Simulation summary

With DFT-LDA, we obtain for CaRu2ZrO6 in R32 (at 5 GPa) a magnetic moment of 0.00 μB/atom.
With DFT-LDA, we obtain for VHI in P6_3/mmc (at 2 GPa) a magnetic moment of 1.00 μB/atom.
Calculations on TaVCo2 in P4/mmm (on the lattice of TaVRu2) with DFT (PBE) yield a magnetic moment of 0.26 μB/atom.
With DFT (PBEsol), we obtain for MnFeAlAs in P21 a magnetic moment of 0.77 μB/atom.